Computed values

Cu2HgSnTe4 (space group I-42m), +1.5% shear strain between [110] and [001] by DFT-r2SCAN (remark: without LO-TO splitting) -> highest phonon wavenumber at q = 0 (without LO–TO splitting) 187 cm-1
Cd2Zn3SSe4 (space group R3m, no. 160) by DFT-PBEsol (remark: without LO-TO splitting) -> highest phonon wavenumber at q = 0 (without LO–TO splitting) 315 cm-1